DFT results

Formula, Symmetry, Theory, Remark, Result
"β-Ga1.5Al0.5O3/β-In0.25Al0.75GaO3 heterojunction, (010) orientation, at the in-plane lattice constant of β-Ga1.5Al0.5O3", -, a dielectric-dependent hybrid + SOC, -, conduction band offset E_c(second layer) − E_c(first layer) 0.0240 eV; calculated band gap of the first layer 5.58 eV; calculated band gap of the second layer 5.61 eV
tetragonal ZnIn2Te4(100)/TiO2(110) [P4_2/mnm] interface, -, r2SCAN+rVV10, -, work of separation 0.159 J m-2; minimum atom–atom distance between film and substrate 2.83 angstrom; dipole-induced potential shift at the interface 0.278 eV
hexagonal NbSe2(0001)/cubic YNiSb(110) interface, -, r2SCAN+rVV10, this method failed a lab check: work of separation, work of separation 1.26 J m-2
I-42d ZnGeP2(100) on F-43m BeSe(110), -, r2SCAN+rVV10 with HSE06 band edges, -, valence band offset E_v(film) − E_v(substrate) 0.672 eV; conduction band offset E_c(film) − E_c(substrate) -0.796 eV
tetragonal PbTiO3(210) with a cubic LuS(100) overlayer, -, r2SCAN+rVV10 with HSE06 band edges, this method failed a lab check: a barrier's change between two metals on one substrate, n-type SBH 0.235 eV; p-type SBH 2.62 eV
skippenite (Bi2TeSe2), R-3m, r2SCAN+D4, -, misfit strain for the best simple symmetry-preserving match to hexagonal BN(0001) 2.06 %
R-3m Sr3P2O8(0001) on P63/m Ca5P3O12F(0001), -, r2SCAN+rVV10 with HSE06 band edges, -, valence band offset E_v(film) − E_v(substrate) 0.443 eV; conduction band offset E_c(film) − E_c(substrate) 0.433 eV
"Ga0.5625In0.4375P/Ga0.75Al0.25As heterojunction, (001) orientation, at the in-plane lattice constant of GaAs", -, HSE06 + SOC, -, conduction band offset E_c(second layer) − E_c(first layer) -0.00449 eV; valence band offset E_v(first layer) − E_v(second layer) -0.327 eV; calculated band gap of the first layer 1.95 eV; calculated band gap of the second layer 1.62 eV